Calculated properties

the exchange reaction Pt(CH₂CHCH₂)₂(g) + SiH₂Cl₂(g) → Pt(CH₂CHCH₂)Cl(g) + SiH₂ClCH₂CHCH₂(g) was studied in PW6B95-D3(BJ)//ωB97X-D3(BJ) (remark: not checked against measurements), where its ΔrH(298 K) equals 63.3 kJ mol⁻¹.
Within r2SCAN, Lu,Ta-codoped polar orthorhombic HfO₂ (Pca2₁) with 3.12% Lu and 3.12% Ta on the cation sites (zero external stress, one Hf₃₀LuTaO₆₄ SQS supercell, one domain, index 1 for the long axis and 3 for the polar axis, pointing along P relative to fluorite) (remark: not checked against measurements) is found to have a second-order elastic constant C44 of 96 GPa, a second-order elastic constant C55 of 92 GPa and a second-order elastic constant C66 of 135 GPa.
the gas-phase reaction Si(CH3)3(OCH3) + SiH3NHSiH3 → Si(CH3)3(N(SiH3)2) + CH3OH (second reactant: a molecular model of an imide bridge; surface modeled: silicon nitride) was studied in ωB97M-V//ωB97X-D3(BJ) (remark: not checked against measurements), where its activation enthalpy at 298 K relative to the separated reactants on the singlet surface equals 154.9 kJ mol⁻¹.
Within ωB97M-V//ωB97X-D3(BJ), the gas-phase dissociative electron attachment e⁻ + NClBr2 → NClBr⁻ (as loosely held pieces) + Br (remark: not checked against measurements) is found to have a 0 K thermochemical threshold energy of -1.25 eV.
Within HSE06 on r²SCAN+rVV10 geometries, 2H-WS2 (P63/mmc) with As on 2.08% of the S sites (7.7×10²⁰ cm⁻³) (bulk layered crystal, periodic array of neutral dopants, at the undoped r2SCAN+rVV10 lattice, no spin-orbit coupling) (remark: not checked against measurements) is found to have an energy of the conduction valley at 0.25 of the way from K to H relative to the band edge (undoped host) of 0.122 eV and a change on doping in the energy of the conduction valley at 0.25 of the way from K to H relative to the band edge of 0.010 eV.
the reactant complex of the gas-phase reaction HfCp2Cl2 + Si(OH)2(OSiH3)2 → Hf(OSi(OH)(OSiH3)2)CpCl2 + CpH (singlet; second reactant: a molecular model of a geminal silanol; surface modeled: silica) was studied in r²SCAN-D4//ωB97X-D3(BJ) (remark: not checked against measurements), where its H(298 K) − ΣH(free reactants, 298 K) equals -38.7 kJ mol⁻¹.
the thermal ALD cycle MoO₂Cl₂ → purge → Si₂Cl₆ → purge → H₂ → purge for MoSi₂ on Si-terminated MoSi₂(112) of the tetragonal phase (doses: 10 Pa for 2 s then 100 Pa for 10 s then 100 Pa for 10 s, with 5 s purges) was studied in a mean-field microkinetic model on rev-vdW-DF2 (worse than guessing on published processes) (remark: this model missed its lab check; some by-products' volatility is assumed; saturation is unsure, as dense layers rebuild the surface; no growth of MoSi2, with solid SiO2 favoured; that may be false, as this functional puts deposition too far uphill; not yet steady), where its net GPC (Mo, 300 °C) equals 0.00 atoms/nm² and its net GPC (Si, 300 °C) equals 0.00 atoms/nm².
Tetrakis(dimethylamido)hafnium adsorbed on a full inhibitor layer of pyridine (bound by pyridine → C5H4N* + ½ H2; 4.6 per nm²) on clean Mo(110) (cell footprint 1.54 nm²) was studied in optB88-vdW//r²SCAN+rVV10 (remark: not checked against measurements), where its molecular adsorption energy (negative if bound) equals -0.88 eV.
the dissociation of gaseous Hf(OH)₃ into Hf(OH)₂ and OH was studied in r²SCAN-D4//ωB97X-D3(BJ) (remark: not checked against measurements), where its BDE(0 K) equals 5.86 eV.
Within scalar-relativistic MP2, an isolated pair of neutral Ba and Os atoms (lowest electronic state found, classical scattering by the repulsive part of the potential, by centre-of-mass energy) (remark: not checked against measurements; far from CCSD(T), as second order isn't enough) is found to have a momentum transfer cross-section σmt at a collision energy of 100 eV of 5.56 Å².
an isolated Mo⁰–Bi⁰ atom pair (best candidate found for the electronic ground state) was studied in scalar-relativistic r²SCAN, where its energy separation of the two lowest-lying electronic configurations found at an internuclear distance of 0.4 Å equals 0.02 eV, its energy separation of the two lowest-lying electronic configurations found at an internuclear distance of 0.45 Å equals 0.42 eV, its energy separation of the two lowest-lying electronic configurations found at an internuclear distance of 0.5 Å equals 0.37 eV, its energy separation of the two lowest-lying electronic configurations found at an internuclear distance of 1.2 Å equals 0.98 eV, its energy separation of the two lowest-lying electronic configurations found at an internuclear distance of 1.3 Å equals 0.95 eV and its energy separation of the two lowest-lying electronic configurations found at an internuclear distance of 1.4 Å equals 0.20 eV.
Within r²SCAN+rVV10 on rescaled r²SCAN geometries, O bound to the Si vacancy in Ni₃Si (No. 221) (remark: not checked against measurements) is found to have a base-10 logarithm of the number of vacancies per host atom needed to bind half of the oxygen atoms at 100 °C of -21.7, a base-10 logarithm of the number of vacancies per host atom needed to bind half of the oxygen atoms at 400 °C of -12.5 and a base-10 logarithm of the number of vacancies per host atom needed to bind half of the oxygen atoms at 800 °C of -8.3.
Within r²SCAN ΔSCF on r²SCAN+rVV10 geometries, an N atom (in C7H20NSi, which has no bond to the surface; bonded to H, 2 C and Si) of reacted SiMe3(NEt2) (turned into C7H20NSi (with H from the slab, with no bond to the surface)) on Ru(0001) surface with a monolayer of hydrogen adsorbed at fcc hollow sites (surface coverage 0.99 nm⁻²) (remark: its lab check passed, but had no case like this; other products may be lower; the hole is probably overscreened in this small cell; a charge-transfer final state, so the main line may lie higher) is found to have a N 1s core-level binding energy (CLBE, Fermi-level reference, aligned to one measured peak) of 401.76 eV.
the reaction Ir(acac)3* + H* → Ir(acac)2* + Hacac* on Al/Ir-terminated IrAl(110) (Hacac: acetylacetone (enol), acac: acetylacetonate) was studied in optB88-vdW//rev-vdW-DF2 (remark: this method puts whole depositions too far uphill), where its reaction energy at infinite separation of the adsorbed species equals -1.67 eV.
one carbon atom incorporated in delta-phase Ni₂Si at the nickel lattice site 4.4 Å below the (100) surface terminated by nickel (b < a < c setting, C relaxes off-site) was studied in BEEF-vdW on rescaled rev-vdW-DF2 geometries (remark: the same calculation in rev-vdW-DF2 missed its lab check on pure metals; the clean slab may be magnetic), where its substitutional formation energy (C from CH₄(g) − 2 H₂(g), Ni to ferromagnetic solid Ni) equals 4.97 eV.
Within RPBE on r²SCAN geometries, rhenium in place of an tantalum atom in amorphous Ru₅₀Ta₅₀ (sample mean, one value per site) (remark: not checked against measurements; a learned potential made the glass; only 2 sites gave a value; sites were chosen for an easy hop of the host's atom) is found to have an energy barrier for hopping into an adjacent Ta vacancy of 1.58 eV.
Within r2SCAN, an O atom (bonded to 1 In and 2 Ga; 3.37 Å from the defect) at interstitial H (charge -1; as a hydroxyl; nearest metals Zn at 2.5 Å, In at 2.7 Å, Ga at 2.8 Å, In at 2.8 Å and In at 3.0 Å) in amorphous In-Ga-Zn-O (In:Ga:Zn = 1:3:2) (remark: not checked against measurements; a learned potential made the glass; metals trap two of the electrons, and in HSE06 such forms are almost never as stable as charge +1; includes a lasting rearrangement of the glass; without the cell's charged background, about 0.2 eV higher per unit of positive charge; with the core hole its sign may differ) is found to have an initial-state O 1s core-level shift (CLS) from the mean O binding energy in the defect-free film of -0.04 eV and a defect-induced initial-state shift in the O 1s binding energy of the same atom of -0.04 eV.
Within r²SCAN+rVV10, H2O adsorbed on Si(100)-(2×1), with one Cl on each dimer atom (coverage 0.85 per nm², intact) is found to have a q_ads (Bader, net) of -0.02 e and a vacuum-level change caused by the adsorbate of -0.22 eV.
An ordered monolayer of the carboxylic acid C12H24O2 (R-COOH → RCOO* + H*, R = undecyl, H* on a surface anion) on unfunctionalized Cu₂O(111) was studied in optB88-vdW on rev-vdW-DF2 geometries (remark: not checked against measurements; a non-stoichiometric surface may be more stable; a small difference, which magnifies errors; at one density or more, not every molecule is bonded to the surface; at one density or more, protons moved, so the layer isn't quite the equation's product; at one density or more, includes a rearrangement of the surface), where its differential reaction energy per molecule from 3.23 to 4.84 molecules/nm² (negative = favorable) equals -2.3 eV.
an adsorbed O atom on the Ta(110) surface (O areal density 1.6 nm⁻², minimum-energy site) was studied in rev-vdW-DF2, where its lowest of the three vibrational frequencies of O (host atoms fixed) equals 324 cm⁻¹, its vibrational wavenumber of O in the frozen host (intermediate mode of three) equals 382 cm⁻¹ and its highest of the three O normal-mode frequencies in a rigid host equals 468 cm⁻¹.
Mo diffusing by the vacancy mechanism in Os (No. 194) (occupying the Os lattice site, associated with a missing Os atom) was studied in r2SCAN (remark: this method missed its lab check on differences between solutes), where its intrinsic diffusion activation energy (equilibrium vacancies) equals 6.48 eV and its Q at fixed vacancy concentration equals 3.21 eV.
cubic In₂O₃ (space group Ia-3) in which H replaces 2.08% of the O atoms (9.5×10²⁰ cm⁻³) (neutral dopants in a periodic supercell, undoped r2SCAN lattice parameters, without SOC) was studied in TASK on r²SCAN geometries (remark: not checked against measurements), where its Fermi level relative to the conduction band minimum equals 0.959 eV.
Within ωB97M-V//PBE0-D3(BJ), the gas-phase reaction MgMe2 + H2O → MgMe(OH) + CH4 (remark: not checked against measurements; the reactants first form a complex; the barrier from the reactants' complex may be much higher) is found to have an enthalpy of activation at 298 K (one step, relative to separated reactants) of -31.1 kJ mol⁻¹, a one-step free-energy barrier at T = 298 K and p = 1 bar, measured from the isolated reactants of 6 kJ mol⁻¹, a one-step free-energy barrier at T = 500 K and p = 1 bar, measured from the isolated reactants of 31 kJ mol⁻¹ and a one-step free-energy barrier at T = 700 K and p = 1 bar, measured from the isolated reactants of 56 kJ mol⁻¹.
Within PBE0-D3(BJ), the gas-phase reaction TaCl4(dmae) → TaCl4 + dmae (dmae: 2-dimethylaminoethoxo) is found to have a Ta-O bond length to the leaving ligand in the reactant of 1.870 Å, a Ta-N bond length to the leaving ligand in the reactant of 2.471 Å, a total bond order to the leaving ligand (Wiberg-Mayer analysis) of 1.36, a q_Bader(leaving ligand) in the reactant of -0.39 e and a ΔE_elec for dissociation into unrelaxed fragments of 614 kJ mol⁻¹.